r2SCAN+rVV10 gives N2 adsorbed on Ru(0001), with a quarter layer of O in hcp hollows (2×2) (coverage 0.99 per nm², intact) a min. d(N–Ru), adsorbate N to surface Ru of 1.99 Å and a largest N-N bond length change upon adsorption of 0.016 Å.